[DFT-HSE06] interstitial H near the interface of amorphous Al2O3 on amorphous SiO2, 4.7 Å into the amorphous SiO2 from interface 1, bonded to 1 O at charge +1, bonded to 1 Si at charge -1 (remark: one site in one model; a metastable level; includes a wider rearrangement of the stack; the H stays a proton, with its electrons on the stack's own atoms; not converged with the cell's size; this method missed its lab check): transition level above valence band of amorphous Al2O3 (+1/0) = 4.68 eV, transition level below conduction band of amorphous Al2O3 (+1/0) = 0.75 eV, transition level above valence band of amorphous SiO2 (+1/0) = 5.20 eV, transition level below conduction band of amorphous SiO2 (+1/0) = 2.27 eV